DFT-r2SCAN predicts that the 14 non-hydroxyl O atoms (those within 4 Å of the defect) at interstitial H (charge +1; as a hydroxyl; nearest metals Zn at 2.2 Å, In at 2.6 Å, In at 2.7 Å, In at 2.7 Å and In at 2.9 Å) in amorphous In-Zn oxide (In:Zn = 1:1) (remark: not checked against measurements; a learned potential made the glass; without the cell's charged background, about 0.2 eV higher per unit of positive charge) has an average initial-state O 1s core-level binding energy shift relative to the same atoms in the defect-free structure of 0.02 eV.

DFT-r2SCAN predicts that the 13 non-hydroxyl O atoms (those within 4 Å of the defect) at interstitial H (charge +1; as a hydroxyl; nearest metals Ga at 2.4 Å, Ga at 2.5 Å, Ga at 2.7 Å, Ga at 2.7 Å and In at 3.5 Å) in In-Ga-O in the amorphous phase (In:Ga at. ratio 1:5) (remark: not checked against measurements; a learned potential made the glass; includes a lasting rearrangement of the glass; without the cell's charged background, about 0.2 eV higher per unit of positive charge) has an average initial-state O 1s core-level binding energy shift relative to the same atoms in the defect-free structure of -0.02 eV.

DFT-r2SCAN predicts that the 13 O atoms (those within 4 Å of the defect) at an O vacancy (charge +2; the missing O was bonded to 1 In, 1 Ga and 1 Zn; nearest metals Ga at 2.4 Å, Zn at 2.6 Å, In at 2.6 Å, Ga at 2.8 Å and Ga at 2.9 Å) in amorphous InGaZnO_x (In/Ga/Zn molar ratio 1/4/1) (remark: not checked against measurements; a learned potential made the glass; without the cell's charged background, about 0.2 eV higher per unit of positive charge) has an average initial-state O 1s core-level binding energy shift relative to the same atoms in the defect-free structure of 0.39 eV.

DFT-r2SCAN predicts that the 12 non-hydroxyl O atoms (those within 4 Å of the defect) at interstitial H (charge -1; as a hydroxyl; nearest metals In at 2.6 Å, In at 2.7 Å, In at 2.7 Å, In at 2.7 Å and In at 2.7 Å) in amorphous InGaZnO_x (In/Ga/Zn molar ratio 4/1/1) (remark: not checked against measurements; a learned potential made the glass; the structure isn't a minimum in HSE06; it may ionize in a larger cell; metals trap two of the electrons, and in HSE06 such forms are almost never as stable as charge +1; without the cell's charged background, about 0.2 eV higher per unit of positive charge) has an average initial-state O 1s core-level binding energy shift relative to the same atoms in the defect-free structure of 0.01 eV.

DFT-r2SCAN gives the 11 O atoms (those within 4 Å of the defect) at interstitial H (charge -1; as H on metal; nearest metals Zn at 1.6 Å, Zn at 2.0 Å, Zn at 2.4 Å, Ga at 2.5 Å and Ga at 2.9 Å) in Ga-Zn-O in the amorphous phase (Ga:Zn at. ratio 1:2) (remark: not checked against measurements; a learned potential made the glass; usually not the lowest form at this charge; includes a lasting rearrangement of the glass; without the cell's charged background, about 0.2 eV higher per unit of positive charge) an average initial-state O 1s core-level binding energy shift relative to the same atoms in the defect-free structure of -0.10 eV.

DFT-r2SCAN predicts that the 90 O atoms in amorphous In-Ga-Zn oxide (In:Ga:Zn = 2:1:3) (defect-free, quenched sample 5) (remark: not checked against measurements; a learned potential made the glass) has an average initial-state chemical shift in O 1s binding energy for the 3 sites that are 4-fold coordinated by zinc, referenced to the mean over all oxygen sites of -0.16 eV.

DFT-r2SCAN predicts that the 12 O atoms (those within 4 Å of the defect) at interstitial H (charge -1; as H on metal; nearest metals Ga at 1.6 Å, Ga at 2.7 Å, Ga at 3.2 Å, Ga at 3.2 Å and Zn at 3.4 Å) in Ga-Zn-O in the amorphous phase (Ga:Zn at. ratio 5:1) (remark: not checked against measurements; a learned potential made the glass; usually not the lowest form at this charge; includes a lasting rearrangement of the glass; without the cell's charged background, about 0.2 eV higher per unit of positive charge) has an average initial-state O 1s core-level binding energy shift relative to the same atoms in the defect-free structure of -0.19 eV.

DFT-r2SCAN gives the 108 O atoms in amorphous In-Ga oxide (In:Ga = 2:1) (defect-free, quenched sample 5) (remark: not checked against measurements; a learned potential made the glass) an initial-state O 1s core-electron binding energy (CEBE) relative to the mean of all O atoms, averaged across the 24 with bonds to 2 In and 1 Ga of -0.07 eV, an initial-state O 1s core-electron binding energy (CEBE) relative to the mean of all O atoms, averaged across the 9 with bonds to 2 In and 2 Ga of 0.20 eV, an average initial-state chemical shift in O 1s binding energy for the 8 sites that are 3-fold coordinated by indium, referenced to the mean over all oxygen sites of -0.28 eV, an initial-state O 1s core-electron binding energy (CEBE) relative to the mean of all O atoms, averaged across the 37 with bonds to 3 In and 1 Ga of 0.12 eV, an average initial-state chemical shift in O 1s binding energy for the 15 sites that are 4-fold coordinated by indium, referenced to the mean over all oxygen sites of -0.06 eV and an initial-state O 1s core-electron binding energy (CEBE) relative to the mean of all O atoms, averaged across the 13 with bonds to 1 In and 2 Ga of -0.15 eV.

DFT-r2SCAN predicts that the 12 non-hydroxyl O atoms (those within 4 Å of the defect) at interstitial H (charge -1; as a hydroxyl; nearest metals Zn at 2.6 Å, Zn at 2.7 Å, Ga at 2.7 Å, In at 2.8 Å and Ga at 2.9 Å) in amorphous InGaZnO_x (In/Ga/Zn molar ratio 1/3/2) (remark: not checked against measurements; a learned potential made the glass; metals trap two of the electrons, and in HSE06 such forms are almost never as stable as charge +1; without the cell's charged background, about 0.2 eV higher per unit of positive charge) has an average initial-state O 1s core-level binding energy shift relative to the same atoms in the defect-free structure of 0.03 eV.

DFT-r2SCAN gives the 16 O atoms (those within 4 Å of the defect) at an O vacancy holding one H (charge -1; as H on metal; the missing O was bonded to 1 In and 2 Ga; nearest metals Ga at 1.7 Å, Ga at 1.8 Å, In at 2.4 Å, Zn at 2.8 Å and Zn at 3.2 Å) in InGaZnO₄ (amorphous) (remark: not checked against measurements; a learned potential made the glass; metals trap two of the electrons, and in HSE06 such forms are almost never as stable as charge +1; without the cell's charged background, about 0.2 eV higher per unit of positive charge) an average initial-state O 1s core-level binding energy shift relative to the same atoms in the defect-free structure of -0.09 eV.